Calculated properties

When YScSi (yttrium scandium silicide) (space group I4/mmm) is calculated with r²SCAN, the ρ_calc is 3.91 g/cm³, the formation energy with respect to competing phases is -26 meV per atom, the atomization energy per atom is 5.01 eV atom⁻¹ and the density of states at the Fermi level is 0.54 per eV per atom.
We ran r²SCAN on PbHg2O4 (lead mercury oxide) (space group C2/m) and found that its ρ_calc is 10.18 g/cm³, its formation energy with respect to competing phases is 27 meV per atom and its atomization energy per atom is 2.78 eV atom⁻¹.